{"formula": "In6Ga2Te7S", "sg": "Amm2", "xc": "hybrid DFT (HSE06)", "calculated energy gap [eV]": 0.35}